Task: estimate the PBEsol ΔSCF on r²SCAN+rVV10 geometries result for a surface Hf atom (bonded to 6 O, and to O of the adsorbate; 1.1 Å below the adsorbate-free surface's top heavy atom) beside intact adsorbed acetylacetone (enol) on bare, unpassivated (001) surface of the monoclinic polymorph of HfO₂ (coverage 0.95 per nm²) (remark: its lab check passed, but had no case like this; the surface is metastable, as it has a lower form; its calibration, in a metal, may not carry over; at best metastable, as a reacted form is lower; a bond of the surface opens; less sure for a transition metal in a compound).
Answer: core-level Hf 4f7/2 binding energy (from the vacuum level of the adsorbate-free surface, calibrated to one measured line) 21.90 eV